Simulation summary

* hexagonal CoLa2Ge3 in P6/mmm, #191: r2SCAN mean net atomic charge of La from Bader analysis 1.49 e, mean net atomic charge of Co from Bader analysis -0.49 e, mean net atomic charge of Ge from Bader analysis -0.83 e
* orthorhombic In2ScS4 in Imma, #74: r2SCAN mean net atomic charge of Sc from Bader analysis 1.83 e, mean net atomic charge of In from Bader analysis 1.29 e, mean net atomic charge of S from Bader analysis -1.10 e